According to r2SCAN+rVV10, Co_4 cluster on the hydroxylated (-111) surface of monoclinic HfO2 with 2.3 nm⁻² terminal OH and 2.3 nm⁻² bridging OH (most stable cluster geometry obtained, surface reaction not included) (remark: this method missed its lab check) has an energy gain per atom on clustering of isolated adatoms (positive if clustering is favourable) of 0.89 eV, an average binding energy per atom of the supported cluster, free-atom reference (positive = bound) of 2.99 eV and a fragmentation energy, N → 2 + 2 atoms, both fragments adsorbed of 1.21 eV.
According to r²SCAN, an extra Co atom in amorphous MgAl2O4 (charge +3, mean over cells' lowest sites) (remark: this method missed its lab check; a learned potential made the glass) has a shortest interatomic distance from Co of 1.79 Å.